Calculated properties

MgZn2Te3 [Cc, #9]; QSGW; lowest direct quasiparticle bandgap at the QSGW level: 3.40 eV
Sr3Zr2O7 [Cmcm, #63]; QSGW; lowest direct quasiparticle bandgap at the QSGW level: 7.15 eV